Calculated properties

Within ωB97X-D3(BJ), gaseous CrOF⁻ (quintet, anion of: fluorooxochromium) is found to have a Hirshfeld partial charge on chromium of 0.11 e, a Hirshfeld partial charge on oxygen of -0.65 e, a Hirshfeld partial charge on fluorine of -0.46 e, a Hirshfeld spin on Cr of 3.99, a Hirshfeld spin on O of -0.05 and a Hirshfeld spin on F of 0.06. Within ωB97X-D3(BJ), gaseous CrBr3⁺ (triplet, cation of: chromium tribromide) (remark: a ground state's spin is unsure) is found to have a Hirshfeld partial charge on chromium of 0.61 e, a lowest Hirshfeld partial charge on any Br atom of 0.11 e, a highest net charge on an individual bromine atom from Hirshfeld population analysis of 0.17 e, a Hirshfeld spin on Cr of 2.38, a lowest Hirshfeld spin population among the bromine atoms of -0.23 and a highest Hirshfeld atomic spin density on any Br atom of -0.08. Within ωB97X-D3(BJ), gaseous CrOCl⁻ (quintet, anion of: chlorooxochromium) is found to have a Hirshfeld partial charge on chromium of 0.12 e, a Hirshfeld partial charge on oxygen of -0.63 e, a Hirshfeld partial charge on chlorine of -0.49 e, a Hirshfeld spin on Cr of 3.98, a Hirshfeld spin on O of -0.06 and a Hirshfeld spin on Cl of 0.08. Within ωB97X-D3(BJ), gaseous Cr(CO)4⁺ (sextet, cation of: tetracarbonylchromium) (remark: a ground state's spin is unsure) is found to have a Hirshfeld partial charge on chromium of 0.38 e, a Hirshfeld charge on each CO ligand of 0.15 e, a Hirshfeld spin on Cr of 4.23 and a Hirshfeld spin density on each carbonyl ligand of 0.19. gaseous CrOBr⁻ (quintet, anion of: bromooxochromium) was studied in ωB97X-D3(BJ), where its Hirshfeld partial charge on chromium equals 0.12 e, its Hirshfeld partial charge on oxygen equals -0.63 e, its Hirshfeld partial charge on bromine equals -0.49 e, its Hirshfeld spin on Cr equals 3.98, its Hirshfeld spin on O equals -0.06 and its Hirshfeld spin on Br equals 0.08. Within ωB97X-D3(BJ), gaseous CrOF2⁻ (quartet, anion of: difluorooxochromium) is found to have a Hirshfeld partial charge on chromium of 0.45 e, a Hirshfeld partial charge on oxygen of -0.59 e, a Hirshfeld charge per F atom of -0.43 e, a Hirshfeld spin on Cr of 2.92, a Hirshfeld spin on O of -0.03 and an integrated spin density on each F atom (Hirshfeld partitioning) of 0.05. gaseous CrO2(OH)2⁺ (doublet, cation of: dihydroxodioxochromium) was studied in ωB97X-D3(BJ), where its Hirshfeld partial charge on chromium equals 0.98 e, its least positive Hirshfeld partial charge on a single terminal oxygen at the chromium center equals -0.07 e, its Hirshfeld charge of the most positive terminal O attached to the central Cr equals -0.02 e, its Hirshfeld charge on each OH ligand equals 0.06 e, its Hirshfeld spin on Cr equals -0.30 and its minimum Hirshfeld spin population ρs among O atoms bonded only to the central Cr equals 0.35. Within ωB97X-D3(BJ), gaseous CrMe (name: methylchromium) is found to have a Hirshfeld partial charge on chromium of 0.29 e, a charge on the methyl ligand from Hirshfeld population analysis of -0.29 e, a Hirshfeld spin on Cr of 4.98 and a Hirshfeld-partitioned spin population of the methyl fragment of 0.02.